Task: estimate the CCSD(T)//ωB97X-D3(BJ) result for gaseous RuF2Cl2 (name: dichlorodifluororuthenium) (remark: not checked against measurements; a ground state's spin is unsure).
Answer: vertical ionization energy 10.34 eV, first adiabatic ionization energy 10.19 eV, electron affinity (vertical) 3.27 eV and adiabatic EA 4.67 eV

Task: estimate the PBE0-D3(BJ)//ωB97X-D3(BJ) result for gaseous RhCp(CO)(CNMe) (name: carbonyl(cyclopentadienyl)(methyl isocyanide)rhodium) (remark: not checked against measurements).
Answer: vertical ionization energy 6.71 eV, first adiabatic ionization energy 6.51 eV, adiabatic EA 0.19 eV and first VDE of the corresponding monoanion 1.28 eV